First-principles data

r2SCAN gives Ti2Ir3Al (P-3m1, no. 164) a total magnetic moment per atom of 0.3 μ_B/atom.
r2SCAN+rVV10 gives BaSc4ReOsSb (Cmcm, no. 63) a total magnetic moment per atom of 0.0 μ_B/atom.
r2SCAN+rVV10 predicts that La (P4/mmm, no. 123) has a total magnetic moment per atom of 0.0 μ_B/atom.
HSE06+D3 predicts that RbGeBr3 (R3c, no. 161) has a total magnetic moment per atom of 0.0 μ_B/atom.
r2SCAN gives LuAgCu3In3Si4S16 (P-4, no. 81) a total magnetic moment per atom of 0.0 μ_B/atom.
r2SCAN+U gives Sr5V3O13 (P63/m) a total magnetic moment per atom of 0.0 μ_B/atom.
r2SCAN predicts that MoTe2O7 (P21/c, no. 14) has a total magnetic moment per atom of 0.0 μ_B/atom.
r2SCAN predicts that Ti11Mo10Al59 (P2/m, no. 10) (remark: the magnetic order is undecided) has a total magnetic moment per atom of 0.0 μ_B/atom.
r2SCAN+rVV10 predicts that BiZn6InSn4O6 (Cm, no. 8) has a total magnetic moment per atom of 0.0 μ_B/atom.
r2SCAN gives 2H-ZnS a total magnetic moment per atom of 0.0 μ_B/atom.
r2SCAN gives Rb3PbLa4Ta5O21 (P21/m, no. 11) a total magnetic moment per atom of 0.0 μ_B/atom.
HSEsol gives CuAl31Sn16Te16 (P2, no. 3) a total magnetic moment per atom of 0.0 μ_B/atom.
PBEsol predicts that YbAl26B54 (P6/mmm, no. 191) has a total magnetic moment per atom of 0.0 μ_B/atom.
r2SCAN predicts that Ir12Zn12B (Cm) has a total magnetic moment per atom of 0.0 μ_B/atom.
r2SCAN gives Mn5As4 (P-43m) a total magnetic moment per atom of 1.4 μ_B/atom.
r2SCAN gives LiBaSr6Zn2Ti2N9 (P4/nmm, no. 129) a total magnetic moment per atom of 0.0 μ_B/atom.
r2SCAN gives CaPd2As2 (I4/mmm, no. 139) a total magnetic moment per atom of 0.0 μ_B/atom.
r2SCAN+rVV10 predicts that Ba2HfSnS6 (P21/c) has a total magnetic moment per atom of 0.0 μ_B/atom.
r2SCAN gives Mg16Zr7SbO32 (P2/m) a total magnetic moment per atom of 0.0 μ_B/atom.
r2SCAN gives HfGe7O16 (Fmmm, no. 69) a total magnetic moment per atom of 0.0 μ_B/atom.
r2SCAN gives K6Ba2Pt15 (R-3m, no. 166) a total magnetic moment per atom of 0.0 μ_B/atom.
r2SCAN gives CsBa3Nb4O13 (P4/mmm, no. 123) a total magnetic moment per atom of 0.0 μ_B/atom.
PBEsol gives Zr5Sb4 (P63/mcm) a total magnetic moment per atom of 0.0 μ_B/atom.
PBEsol gives ScZr3Si4Te4 (P4mm) a total magnetic moment per atom of 0.0 μ_B/atom.